Computed values

o-Hf0.5Zr0.5O2(100) on a-SiO2, Si atom (bonded to 3 O at 1.74 to 1.93 Å; 3.2 Å from the defect's centre; 1.1 Å into the amorphous SiO2 from the interface) at an O vacancy with 2 La in place of Hf and Zr beside it (charge -2; 0.8 Å into the orthorhombic Hf0.5Zr0.5O2 from the interface) in a stack; HSE06 hybrid DFT (remark: one small model of the interface; the alloy is an ordered stand-in); silicon partial atomic charge (IAO scheme, ground state): 0.79 e
model 2 of an amorphous SiO2 film on amorphous InGaZnO4, Si atom (bonded to 4 O at 1.59 to 1.68 Å; 2.8 Å from the defect's centre; 3.6 Å into the amorphous SiO2 from the interface) at an O vacancy (charge +2; 2.9 Å into the amorphous SiO2 from the interface) in a stack; HSE06 hybrid DFT (remark: one small model of the interface; includes a wider rearrangement of the stack; atoms move off their sites); silicon partial atomic charge (IAO scheme, ground state): 1.84 e
a-HfO2/a-SiO2 stack, Si atom (bonded to 4 O at 1.59 to 1.70 Å; 2.7 Å from the defect's centre; 1.6 Å into the amorphous SiO2 from the interface) at an O vacancy with added 2 H (charge +4; 0.3 Å into the amorphous HfO2 from the interface) in a stack; HSE06 hybrid DFT (remark: one small model of the interface; includes a wider rearrangement of the stack; an unsure alignment; the passivant doesn't stay bonded at the defect); silicon partial atomic charge (IAO scheme, ground state): 1.79 e
Si4O5N2 on (001) silicon, Si atom (bonded to 1 F at 2.03 Å and 3 Si at 2.33 to 2.49 Å; bonded to the added F; 1.3 Å into the Si from the interface) at an O vacancy with added F (charge +1; 0.3 Å into the amorphous Si4O5N2 from the interface) in a stack; HSE06 hybrid DFT (remark: one small model of the interface); silicon partial atomic charge (IAO scheme, ground state): 0.34 e
SiO2-covered Si3N4, Si atom (bonded to 3 O at 1.62 to 1.68 Å and 1 Si at 2.48 Å; 1.3 Å from the defect's centre; 3.9 Å into the amorphous SiO2 from the interface) at an O vacancy (charge 0; 5.1 Å into the amorphous SiO2 from the interface) in a stack; HSE06 hybrid DFT (remark: one small model of the interface); silicon partial atomic charge (IAO scheme, ground state): 1.39 e
SiO2 on (001) silicon, Si atom (bonded to 1 O at 1.69 Å and 3 Si at 2.35 to 2.36 Å; 1.8 Å from the defect's centre; 0.7 Å into the Si from the interface) at a regular Si-Si bond with added H (charge -1; 0.3 Å into the amorphous SiO2 from the interface) in a stack; HSE06 hybrid DFT (remark: one small model of the interface; the passivant doesn't stay bonded at the defect); silicon partial atomic charge (IAO scheme, ground state): 0.47 e
a-Al2O3/a-SiO2 stack, Si atom (bonded to 1 H at 1.47 Å and 3 O at 1.62 to 1.63 Å; bonded to the added H; 2.6 Å into the amorphous SiO2 from the interface) at interstitial H (charge -1; 3.8 Å into the amorphous SiO2 from the interface) in a stack; HSE06 hybrid DFT (remark: one small model of the interface; atoms move off their sites); silicon partial atomic charge (IAO scheme, ground state): 1.58 e
SiO2 on 4H-SiC(11-20), Si atom (bonded to 3 C at 1.85 Å and 1 Si at 2.25 Å; bonded to the added Si; 6.8 Å into the 4H-SiC from the interface) at Si on C's site (charge +1; spin moment 1 μB; 6.9 Å into the 4H-SiC from the interface) in a stack; HSE06 hybrid DFT (remark: one small model of the interface); silicon partial atomic charge (IAO scheme, ground state): 0.91 e